Computed values

ZrSSe/ZrSe2 heterobilayer (top/bottom) in AbC/BaC stacking, upper layer Se-Zr-S bottom to top, sites lettered from the bottom, anions in capitals, strained to a common lattice / LDA (remark: not checked against measurements; rough, as the gap is nearly or fully closed) / E_v vs. top-surface vacuum level -5.645 eV / conduction band edge with respect to the vacuum level above the slab -5.509 eV
transition state of the gas-phase oxidative addition Rh(MeCp) + CH4 → RhH(MeCp)(CH3), triplet path, step 2 of 2 / ωB97X-D3(BJ) / d(C–H) for the bond broken by the reaction 1.86 Å / Mayer bond order (MBO) of the C–H bond cleaved during the reaction 0.25 / Rh–C separation for the bond created by the reaction 2.06 Å / Mayer bond order of the Rh–C bond formed in the reaction 0.87 / Rh–H separation for the bond created by the reaction 1.55 Å / Mayer bond order of the Rh–H bond formed in the reaction 0.74
W(001)/o-Hf0.5Zr0.5O2/W(001) capacitor with an excess of 6.0 O/nm², O atom (bonded to 2 W at 1.99 to 2.11 Å and 1 Hf at 2.04 Å; 2.9 Å from the defect's centre; 1.3 Å outside the electrode's outer plane that the polarization points away from) at N on O's site (1.3 Å outside the electrode's outer plane that the polarization points away from) in a stack / r2SCAN ΔSCF (remark: atoms' shifts narrowly missed their lab check; one small model of the interface; the stack has a lower, rebuilt form; the shift's zero is unsure by a few tenths of an eV) / chemical shift of the O 1s line relative to its mean in defect-free orthorhombic Hf0.5Zr0.5O2 3 to 5.5 Å from the metal -0.62 eV
alpha-Al2O3 (R-3c), C on O's site next to Ga on Al's site, charge +2, atom: Ga with 5 O at 1.92 to 2.12 Å and 1 C at 1.98 Å, part of the defect / r2SCAN ΔSCF (remark: such values missed their lab check, which had only other elements) / Ga 2p XPS chemical shift vs. Ga on the Al site (q = 0) 0.25 eV / initial-state contribution to the Ga 2p core-level shift relative to substitutional Ga on the Al site in charge state 0 0.48 eV / final-state contribution to the Ga 2p core-level shift relative to Ga on the Al site in charge state 0 -0.23 eV
F-covered Ta(110) (3.3 F atoms per nm² on the terrace), etch step *TaF + *F → TaF2(g) (the Ta is an adatom, and takes F from the terrace), 1.23 nm² cell / RPBE//r2SCAN+rVV10 (remark: not checked against measurements; its electronic state is in doubt; the open-shell product is less sure) / reaction energy to the separated products 3.64 eV
OH on Se's site in free-standing monolayer SnSe (puckered) / rev-vdW-DF2 (remark: a carrier spreads over the cell; not checked against measurements) / formation energy when neutral (from O2 gas, H2 gas and solid Se) -0.97 eV
gaseous MoH(C6H6)(OH)(CO)2 / ωB97X-D3(BJ) / electric dipole magnitude 4.75 D
SiO2(101) (α-cristobalite, 4.9 single silanols/nm²), band of the rock of CH3 bonded to C (mixed with the rock of CH2 bonded to C and N; the 2nd highest in wavenumber of 3 such; one mode per cell) at the reacting site after the step O-H* + SiMe3(NEt2) → O-SiMe2(NEt2)* + CH4, 1.6 nm² cell / r2SCAN+rVV10 (remark: not checked against measurements; the product may have lower forms) / absolute IR intensity A per cell (E-field perpendicular to the surface) 1.9 km/mol
β-Si3N4(0001) (NH2: 6.0/nm², NH: 6.0/nm²), reaction N-H* + N-Ti(NMe2)3* → (N)2Ti(NMe2)2* + HNMe2 (later ligand exchange; following N-H* + Ti(NMe2)4 → N-Ti(NMe2)3* + HNMe2; the grafted Ti is bonded to one NH of the surface), 1.50 nm² cell / r2SCAN+rVV10 (remark: not checked against measurements; may be largely strain) / reaction energy to the separated products 0.67 eV / reaction energy with the products still adsorbed 0.28 eV / ΔE for desorption of the volatile product 0.39 eV
clean β-Ga2O3(010) slab, ordered monolayer of the carboxylic acid C5H10O2 (R-COOH → RCOO* + H*, R = butyl, H* on a surface anion), 2.91 molecules per nm², 2 per cell / BEEF-vdW on rev-vdW-DF2 geometries (remark: not checked against measurements; the uncoated surface has a lower, rebuilt form) / ΔE_rxn per molecule (vs uncoated surface + gas, negative if favourable) -2.50 eV
Al(CH3)2Cl(ads) → Al(CH3)2(ads) + Cl(ads) on Al3Ta(110) (Al termination, Ta precoverage 17.9 nm⁻²), 1.4 nm² cell / harmonic transition-state theory on rev-vdW-DF2 (remark: this method missed its lab check on clean surfaces' barriers; a bond is so stretched that an adsorbate may be little more than its pieces; an adsorbed state may be short-lived; it may split as it lands; no saddle was found on the path; may be too fast, as any rise to the separated fragments isn't counted) / decadic logarithm of the forward rate coefficient in s⁻¹ at 200 °C 10.8 / decadic logarithm of the forward rate coefficient in s⁻¹ at 300 °C 11.3 / decadic logarithm of the forward rate coefficient in s⁻¹ at 400 °C 11.7
substrate-free Hf0.5Zr0.5O2 film 6 cation layers thick, cut parallel to the (111) plane of the monoclinic P21/c crystal, Hf and Zr in alternate planes, bare, doped with 1 La for Hf and 1 interstitial H per 49 Å² cell, dopants in the second cation layer / LDA on r2SCAN+rVV10 geometries (remark: the same calculation in r2SCAN+rVV10 missed its lab check) / segregation energy, E(La at site) − E(La at slab centre) -0.884 eV per La
amorphous form of In2O3, In atom (bonded to 6 O; 3.95 Å from the defect) at an O vacancy holding one H (charge +1; as H on metal; the missing O was bonded to 4 In; nearest metals In at 2.1 Å, In at 2.1 Å, In at 2.4 Å, In at 2.5 Å and In at 3.5 Å) / HSE06 on r2SCAN geometries (remark: such values missed their lab check, which had only other elements; a learned potential made the glass) / ¹¹⁵In quadrupolar coupling constant C_Q -100 MHz
h-BN (P6_3/mmc), N-on-B antisite neighboring Be incorporated on the B sublattice, at the measured lattice, charge 0, spin 1/2, about Cs symmetry, nucleus: N with 1 N at 1.34 Å, 1 B at 1.45 Å and 1 Be at 1.59 Å, 1.34 Å from the atom with the most spin / HSE06 / principal component of A(¹⁴N) with the smallest absolute value -6.92 MHz / principal component of A(¹⁴N) with the second-largest magnitude -7.45 MHz / ¹⁴N hyperfine A-tensor eigenvalue with the largest absolute value 22.9 MHz / core-polarization contribution to the ¹⁴N isotropic hyperfine coupling constant -8.91 MHz
cubic IrAl (Pm-3m), K diffusion by exchange with a vacancy, on Ir's site, paired with a vacancy of Ir / RPBE on r2SCAN geometries (remark: not checked against measurements; an upper bound; activation energies built on it missed their lab check) / barrier to long-range 3D migration 4.19 eV / E_saddle,max (solute hops) − E_min (solute–vacancy pair) 0.87 eV
HfZrO4 (Pc), native O interstitial neighboring Si incorporated on the Hf sublattice, polar orthorhombic phase, Hf and Zr in alternate (001) planes, charge +1, spin 1/2, about C1 symmetry, nucleus: Zr with 7 O at 2.03 to 2.31 Å, 2.91 Å from the atom with the most spin / DD-PBE0 on HSE06 geometries (remark: this charge is never the stable one; the isotropic part is numerically unsure by about 3 MHz; the isotropic part lacks core polarization) / ⁹¹Zr isotropic hyperfine coupling constant -2.37 MHz